DFT results

crystal  symmetry  case  method  m*_DOS (electrons, G0W0) [m_0]
O6Sn2Ti  P42/mnm, tetragonal  -  G0W0@r2SCAN, with spin-orbit coupling where it matters, at 300 K  1.20
Ca4Nb2O9  P21/c, monoclinic  -  G0W0@r2SCAN, with spin-orbit coupling where it matters, at 300 K  1.31
Ag2HgS4Si  Pna21, orthorhombic  -  G0W0@r2SCAN, with spin-orbit coupling where it matters, at 300 K  0.21
BaSrZr2O6  Cmmm  -  G0W0@r2SCAN, with spin-orbit coupling where it matters, at 300 K  0.67
chalcopyrite silver aluminum selenide  I-42d, tetragonal  -  G0W0@r2SCAN, with spin-orbit coupling where it matters, at 300 K  0.16
In6O12W  R-3, rhombohedral  -  G0W0@r2SCAN, with spin-orbit coupling where it matters, at 300 K  0.24
Ag2AlBS4  I-4, tetragonal  -  G0W0@r2SCAN, with spin-orbit coupling where it matters, at 300 K  0.24
Ag3P6Si3Sn2  I-43m, cubic  -  G0W0@r2SCAN, with spin-orbit coupling where it matters, at 300 K  1.02
Ag2MgSiTe4  I-42m, tetragonal  -  G0W0@r2SCAN, with spin-orbit coupling where it matters, at 300 K  0.16
tetragonal perovskite barium titanate  -  -  G0W0@r2SCAN, with spin-orbit coupling where it matters, at 300 K  1.46
O4SnTi  Cmmm, orthorhombic  -  G0W0@r2SCAN, with spin-orbit coupling where it matters, at 300 K  0.72
In4SnTe7  Pmn21, orthorhombic  -  G0W0@r2SCAN, with spin-orbit coupling where it matters, at 300 K  0.56
Ti2SnO6  P-31m  -  G0W0@r2SCAN, with spin-orbit coupling where it matters, at 300 K  1.28
ilmenite-type CuO3V  R-3, rhombohedral  start: r²SCAN, carriers: electrons  G0W0@r2SCAN, with spin-orbit coupling where it matters, at 300 K  10.7
Ag2In2S3Se  C2, monoclinic  -  G0W0@r2SCAN, with spin-orbit coupling where it matters, at 300 K  0.14
AgIn2AsS2  Cc  start: r²SCAN, carriers: electrons  G0W0@r2SCAN, with spin-orbit coupling where it matters, at 300 K  0.11